Calculated properties

Compound  Space group  Theory  Calculated smallest direct gap [eV]
Ga2PSb  #115  HSE06  0.883
Ca2SnGeF8  #99  HSE06@PBE  4.687